Computed values

With PBE, we obtain for Ga2AlP2As (P3m1, No. 156) a bulk elastic modulus of 73 GPa.